First-principles data

* Pt in place of one Si atom 4.6 Å below the Si-terminated NiSi2(111) surface: rev-vdW-DF2 (remark: this method missed its lab check on pure metals) ΔE$_{sub}$ (Pt from Pt(s), Si to Si(s)) -0.64 eV
* amorphous ternary oxide containing indium and gallium in a mole ratio of 1 to 1, O atom (of a hydroxyl; neighbours Ga at 1.92 Å (which has 5 O), In at 2.21 Å (6 O), In at 2.52 Å (6 O); H at 0.969 Å; 0.97 Å from the defect) at interstitial H (charge +1; as a hydroxyl; nearest metals Ga at 2.4 Å, In at 2.6 Å, Ga at 2.9 Å, In at 3.0 Å and In at 3.2 Å), 1 eV line broadening, absolute energy scale set by the measured peak of ZnO: r2SCAN with a full core hole (remark: not checked against measurements; a learned potential made the glass) O K-edge XANES peak height (absolute cross section, peak 1 of 2) 1.49 Mb, σ$_{peak}$ (O K-edge, 2nd of 2 peaks) 0.96 Mb